crystal  symmetry  functional  remark  result
La2Pd2RhSn3Y  Amm2  DFT (r2SCAN)  -  states at the Fermi level per eV per atom of its element (Sn 5p) 0.31
BiPdTb  F-43m  hybrid DFT (HSE06)  4f levels left out  theoretical least direct gap 0.44 eV
Se4TeTl2  C2/m  r2SCAN+rVV10  -  field gradient Vzz (Tl) -5.70 ×10²¹ V/m²; field gradient's asymmetry (Tl) 0.04; field gradient Vzz (Te) -99.5 ×10²¹ V/m²; field gradient's asymmetry (Te) 0.01; field gradient Vzz (Se) 45.5 ×10²¹ V/m²; field gradient's asymmetry (Se) 0.73
SrLaMgNbO6  I-4  DFT (r2SCAN)  -  field gradient Vzz (Sr) -6.35 ×10²¹ V/m²; field gradient's asymmetry (Sr) 0.00; quadrupole coupling size (Sr) 46.8 MHz; highest NQR line (Sr) 7.80 MHz; field gradient Vzz (La) -18.8 ×10²¹ V/m²; field gradient's asymmetry (La) 0.00
F8Sb2V  C2/c  r2SCAN+U  -  formation energy -2.6 eV per atom
Y2Cr3O12  Fddd  DFT (r2SCAN)  -  elastic constant (C11) 194 GPa; elastic constant (C12) 44.0 GPa; elastic constant (C13) 39.6 GPa; elastic constant (C22) 98.8 GPa; elastic constant (C23) 70.4 GPa; elastic constant (C33) 87.3 GPa
Cr13Mn3  Amm2  DFT (r2SCAN)  -  states at the Fermi level 0.40 per eV per atom
Al4CuSc5  P4/mmm  DFT (r2SCAN)  -  field gradient Vzz (Cu) 0.91 ×10²¹ V/m²; field gradient's asymmetry (Cu) 0.00; quadrupole coupling size (Cu) 4.85 MHz; highest NQR line (Cu) 2.42 MHz
RuSe2  C2/m  r2SCAN+rVV10 shifted to the HSE06 gap  -  refractive index at 589 nm (at 5° from a) 3.18; refractive index at 589 nm (nearly perpendicular to the ab plane) 4.48; refractive index at 589 nm (along b) 4.45
AlBa4NbO8  P21/c  DFT (r2SCAN)  -  bulk over shear modulus 2.18; longitudinal sound speed 4.80 km/s; transverse sound speed 2.56 km/s; mean sound speed 2.86 km/s; Debye temperature 334 K; minimum lattice thermal conductivity 0.85 W/(m K)
Cl4LiU  I41/a  r2SCAN+U  -  formation energy -2.2 eV per atom
Cu5Sr2Zn4  Fmmm  DFT (r2SCAN)  -  plasma frequency 4.55 eV; rms Fermi velocity 6.15 ×10⁵ m/s; resistivity times mean free path 16.5 ×10⁻¹⁶ Ω m²; lowest plasma frequency 4.13 eV; highest plasma frequency 5.20 eV; resistivity times mean free path along best axis 13.0 ×10⁻¹⁶ Ω m²
Ba3CeMn2O9  P-3m1  r2SCAN+U  -  energy above hull 67 meV/atom; density 6.62 g/cm³
C4FeY3  Immm  DFT (r2SCAN)  -  nearest neighbours (C–C) 1.45 Å; nearest neighbours (Fe–C) 2.21 Å; nearest neighbours (Y–C) 2.56 Å
ordered Rb0.5K0.5Cl  R-3m  r2SCAN+rVV10  -  field gradient Vzz (Rb) -1.23 ×10²¹ V/m²; field gradient's asymmetry (Rb) 0.00; quadrupole coupling size (Rb) 3.96 MHz; highest NQR line (Rb) 1.98 MHz; field gradient Vzz (K) 0.41 ×10²¹ V/m²; field gradient's asymmetry (K) 0.00
Ra3(AsO4)2  R-3m  DFT (r2SCAN)  -  theoretical band gap 4.7 eV
ordered Ge0.4375Si0.5625  Pm  hybrid DFT (HSE06)  -  theoretical least direct gap 1.15 eV; theoretical band gap with spin-orbit coupling 0.95 eV
V2Ru3Si  Cmmm  r2SCAN + SOC  -  magnetic anisotropy constant 0.028 MJ/m³; magnetic anisotropy energy 0.0091 meV per magnetic atom; spin magnetisation 0.24 T
Na2MnIr2S6  C2/m  DFT (r2SCAN)  -  hole mass (at 11° from a) 0.60 m_e; hole mass (along b) 1.5 m_e; hole mass (at 11° from the normal to the ab plane) 2.8 m_e
CaGePtSi2  I4mm  DFT (r2SCAN)  -  colour CIELAB (L*) 75; colour CIELAB (a*) 4; colour CIELAB (b*) -3; colour CIELAB (C*) 5
Mg2Si  P4/nmm  DFT (r2SCAN)  -  colour CIELAB (L*) 80; colour CIELAB (a*) -3; colour CIELAB (b*) -2; colour CIELAB (C*) 4
Y3Pd2Sn4  C2/m  DFT (r2SCAN)  -  mean interband ε2 from 800 to 2500 nm 25
Sr2Bi2O2Se3  C2/m  hybrid DFT (HSE06)  -  theoretical least direct gap 1.75 eV; theoretical band gap with spin-orbit coupling 1.22 eV; theoretical least direct gap with spin-orbit coupling 1.25 eV
Cs2Hg5  C2/m  DFT (r2SCAN)  -  permittivity at 633 nm (ε1) 2.6; permittivity at 633 nm (ε2) 6.9